1. AsHSe₂ (space group P1̄, #2): r²SCAN+rVV10 formation energy -0.05 eV/atom
2. RbK2Ag3Bi2 (space group R-3m): r²SCAN shifted to the HSE06 gap + SOC refractive index at 589 nm (across c) 4.26, refractive index at 589 nm (along c) 4.95
3. Sr2InAl7 (space group P-4m2): r2SCAN meta-GGA elastic constant (C11) 86.4 GPa, elastic constant (C12) 41.8 GPa, elastic constant (C13) 29.4 GPa, elastic constant (C33) 129 GPa, elastic constant (C44) 28.9 GPa, elastic constant (C66) 30.9 GPa
4. CrTa₅ (space group C2/m, #12): r2SCAN meta-GGA formation energy 0.07 eV/atom